Calculated properties

We ran SCAN on Hf2VN2 (C2/m, monoclinic) and found that its N(E) within ~0.4 eV of E_F is 0.405 states/eV per atom.

We ran r2SCAN on a neutral missing Mn atom in MnAu2 (Pnma, orthorhombic) (supercell of 24 atoms) and found that its N(E) within ~0.4 eV of E_F is 0.380 states/eV per atom, its spin polarization around the Fermi energy is -3.04 %, its total spin magnetic moment of the cell is 4.431 μB and its largest single-site spin moment (m_max) is 4.408 μB.

When substitutional Sc on the Hf site (8-fold site) in Hf5Sn3 (P63/mcm, hexagonal) (1/20 substitution) is calculated with r2SCAN, the N(E) within ~0.4 eV of E_F is 0.562 states/eV per atom.

When substitutional B on the O site (site 1 of 3) in γ-Ti3O5 (C2/c, monoclinic) (1/20 substitution) is calculated with BEEF-vdW, the N(E) within ~0.4 eV of E_F is 0.563 states/eV per atom.

We ran PBEsol on substitutional Ge on the As site (6-fold site) in SrAs3 (C2/m, monoclinic) (doped with 4.17% germanium) and found that its N(E) within ~0.4 eV of E_F is 0.153 states/eV per atom.

When V4Mo5 (C2/m) is calculated with GAM, the N(E) within ~0.4 eV of E_F is 0.766 states/eV per atom.

We ran r2SCAN+rVV10 on Ni5As (C2/m, monoclinic) and found that its N(E) within ~0.4 eV of E_F is 1.217 states/eV per atom.

We ran HSE06+D3(BJ) on Cd substituting for Ag in AgS2 (Fmmm) (1 in 10) and found that its N(E) within ~0.4 eV of E_F is 0.142 states/eV per atom.